| formula | system | method | remark | thermochemical threshold energy at 0 K [eV] |
|---|---|---|---|---|
| dissociative attachment (e + CuO → Cu + O⁻, gas phase) | - | r²SCAN-D4//ωB97X-D3(BJ) | not checked against measurements | 1.67 |
| the gas-phase dissociative ionization e⁻ + GeMe3(SiH3) → GeMe2(SiH3) + CH3⁺ + 2 e⁻ | - | r²SCAN-D4//ωB97X-D3(BJ) | not checked against measurements | 13.17 |
| gas-phase ion-pair formation e⁻ + OSiMe3 → Si(O)Me2⁺ + CH3⁻ + e⁻ | parent molecule: trimethylsiloxyl radical | B2GP-PLYP-D3(BJ)//ωB97X-D3(BJ) | not checked against measurements | 10.48 |
| gas-phase ion-pair formation e⁻ + NiCpH → NiH⁺ + Cp⁻ + e⁻ | - | PBE0-D3(BJ)//ωB97X-D3(BJ) | not checked against measurements | 9.58 |
| gas-phase electron-impact dissociative ionization e + Ir(CO)(N2) → Ir(CO)⁺ + N2 + 2e | - | B2GP-PLYP-D3(BJ)//ωB97X-D3(BJ) | not checked against measurements | 9.93 |
| gas-phase ion-pair formation e⁻ + ZnMe(NHMe) → Zn(NHMe)⁺ + CH3⁻ + e⁻ | - | r²SCAN-D4//ωB97X-D3(BJ) | not checked against measurements; a ground state's spin is unsure | 10.81 |
| dissociative electron attachment to gas-phase OH producing O⁻ and H | - | B2GP-PLYP-D3(BJ)//ωB97X-D3(BJ) | not checked against measurements | 2.89 |
| dissociative electron attachment to gas-phase CH2ClI yielding CHClI⁻ + H | - | B2GP-PLYP-D3(BJ)//ωB97X-D3(BJ) | not checked against measurements | 2.41 |
| the gas-phase dissociative ionization e⁻ + GaCl2(OH2) → GaCl2 + H2O⁺ + 2 e⁻ | - | CCSD(T)//ωB97X-D3(BJ) | not checked against measurements | 13.12 |
| dissociative attachment process e + HfF4(OH2) → F⁻ + HfF3(OH2) in the gas phase | - | B2GP-PLYP-D3(BJ)//ωB97X-D3(BJ) | not checked against measurements | 3.62 |
| dissociative attachment process e + CCl3Br → Br⁻ + CCl3 in the gas phase | - | ωB97M-V//ωB97X-D3(BJ) | not checked against measurements | -1.04 |
| the gas-phase dissociative ionization e⁻ + Ir(CNMe) → Ir + CNMe⁺ + 2 e⁻ | CNMe: methyl isocyanide | B2GP-PLYP-D3(BJ)//ωB97X-D3(BJ) | not checked against measurements | 14.23 |
| gas-phase ion-pair formation e⁻ + Hthd → (CH3)3CC(OH)CHCO⁻ (rearranged) + tBu⁺ + e⁻ | parent molecule: 2,2,6,6-tetramethyl-3,5-heptanedione (enol) | PBE0-D3(BJ)//ωB97X-D3(BJ) | not checked against measurements | 7.40 |
| gas-phase reaction e + CoH2F → CoHF + H⁺ + 2e | - | r²SCAN-D4//ωB97X-D3(BJ) | not checked against measurements; a ground state's spin is unsure; a species has a lower, rearranged form | 14.70 |
| the gas-phase ion-pair formation e⁻ + SiCl2I2 → SiCl2I⁺ + I⁻ + e⁻ | - | r²SCAN-D4//ωB97X-D3(BJ) | not checked against measurements | 7.56 |
| gas-phase dissociative ionization e⁻ + Pd(allyl)(NH2) → Pd(allyl)⁺ + NH2 + 2 e⁻ | - | CCSD(T)//ωB97X-D3(BJ) | not checked against measurements | 9.36 |
| gas-phase dissociative ionization e⁻ + HfCpMe2 → HfCpMe + CH3⁺ + 2 e⁻ | - | B2GP-PLYP-D3(BJ)//ωB97X-D3(BJ) | not checked against measurements | 12.90 |
| the gas-phase ion-pair formation e⁻ + TiCl2(NH2)2 → TiCl(NH2)2⁺ + Cl⁻ + e⁻ | - | ωB97M-V//ωB97X-D3(BJ) | not checked against measurements | 7.85 |
| dissociative electron attachment to gas-phase CoO(OH)2 producing CoO(OH)⁻ and OH | - | PBE0-D3(BJ)//ωB97X-D3(BJ) | not checked against measurements | -0.08 |
| gas-phase dissociative electron attachment e⁻ + SeCl(NHMe) → Se(NHMe) + Cl⁻ | - | r²SCAN-D4//ωB97X-D3(BJ) | not checked against measurements | -0.97 |
| gas-phase electron-impact dissociative ionization e + W(CO)2(NO) → W(CO)2⁺ + NO + 2e | - | ωB97M-V//ωB97X-D3(BJ) | not checked against measurements; unsure, as CCSD(T) disagrees; a ground state's spin is unsure | 10.05 |
| gas-phase electron-impact dissociative ionization e + SiF3(OAc) → SiF3⁺ + OAc + 2e | - | r²SCAN-D4//ωB97X-D3(BJ) | not checked against measurements | 14.15 |
| process e⁻ + TeH(SH) → TeH + SH⁻ (dissociative attachment, gas phase) | - | ωB97M-V//ωB97X-D3(BJ) | not checked against measurements | -0.18 |
| gas-phase ion-pair formation e⁻ + GeMe3(OMe) → GeMe3⁺ + OCH3⁻ + e⁻ | - | ωB97M-V//ωB97X-D3(BJ) | not checked against measurements | 8.74 |